| Formula | Symmetry | Theory | Remark | Electronic density of states near the Fermi level (within about 0.4 eV) [states/eV per atom] |
|---|---|---|---|---|
| hexagonal NbSe2 (niobium(IV) selenide) | P6_3/mmc | DFT (PBE) | doubtful | 0.709 |